First-principles data

crystal & space group & theory & remark & bulk modulus B0 [GPa] \\
\hline
Ga2 S1 Se2 & Cm, No. 8 & SevenNet-0 (machine-learned potential) & - & 24 \\
Ba2 Ca1 Sb2 Sr1 & P-4m2, No. 115 & optB88-vdW & - & 27 \\
Ni1 Pd1 Pt2 V2 & Pmm2, No. 25 & SevenNet-0 (machine-learned potential) & doubtful: it relaxed to a cell whose proportions differ from the given one's by over 8% & 211 \\
Ba1 Ca1 Cu1 & I4mm, No. 107 & PET-OMAD-S (machine-learned potential) & - & 21 \\
S6 Sn3 Te2 Ti1 & P3m1, No. 156 & rVV10 & - & 35 \\
Al1 Mo3 Nb3 Pt1 & Pmm2, No. 25 & PBEsol & - & 228 \\
Ag1 Cu1 Sb1 & F-43m, No. 216 & PBEsol & - & 96 \\
As2 Ba1 Pt2 Sr1 & P-3m1, No. 164 & PBEsol & - & 78 \\
C4 Mo2 Ta1 W1 & P2/m, No. 10 & PET-OMat-S (machine-learned potential) & - & 324 \\
Y6Zn2AlIn3 & I4mm & PBEsol & - & 67 \\
Ru2AlP & P4/mmm & PBEsol & - & 249 \\
Al1 Au1 O2 & Pna21, No. 33 & PBEsol & - & 52 \\